gaseous AlH2(SMe)⁻, doublet, anion of: dihydrido(methanethiolato)aluminium by ωB97X-D3(BJ) → Hirshfeld charge of the aluminum atom -0.11 e, Hirshfeld charge q per single-atom H ligand on the central Al -0.23 e, Hirshfeld charge on the methanethiolato ligand -0.42 e, net Hirshfeld spin population at the Al site 0.79, Hirshfeld spin on each terminal H bound directly to the central Al 0.04, Hirshfeld spin population on the methanethiolato ligand 0.12